## YIr₂P₂ (P4/nmm)
PET-MAD-S 1.6 (machine-learned potential) results
modulus of rigidity (Hill average): 72.74 GPa
modulus of elasticity (Hill average): 191.8 GPa
elastic stiffness c11: 246.3 GPa
elastic stiffness c12: 131.8 GPa
elastic stiffness c13: 137.8 GPa
elastic stiffness c33: 278.7 GPa